DFT results

According to r²SCAN molecular dynamics, the recoil ejection of Si from the surface of Si(100)-(2×1), with one OH and one H on each dimer, and every OH on the same side of the row (kick along the outward normal to the Si atom, which has 4 Si-Si bonds to the surface and lies 3.26 Å below the highest atom, 1.18 nm² cell at 0 K, one trajectory after a recoil of 14.11 eV) has a restoring force on the silicon atom at t = 53.76 fs of 1.12 eV/Å, a restoring force on the silicon atom at t = 65.36 fs of 1.01 eV/Å, a restoring force on the silicon atom at t = 77.36 fs of 0.88 eV/Å, a restoring force on the silicon atom at t = 90.86 fs of 0.57 eV/Å, a restoring force on the silicon atom at t = 105.86 fs of 0.28 eV/Å and a restoring force on the silicon atom at t = 120.86 fs of 0.19 eV/Å.